First-principles data

SrCaSc4O8 (F-43m), +2.25% biaxial strain in the (110) plane by PBEsol -> average volume per atom 13.9 Å³/atom
Pd3Ag (C2/m) by r²SCAN+D3(BJ) -> density of states N(E) averaged over approximately EF ± 0.4 eV 1.216 states/eV per atom
InGaTeS5 (P1) by DD-RSH-CAM+SOC -> theoretical electronic band gap 2.86 eV
Pb3GeS4 (Amm2) by LDA (remark: doubtful) -> mh* (harmonic average over directions) 0.176 m_0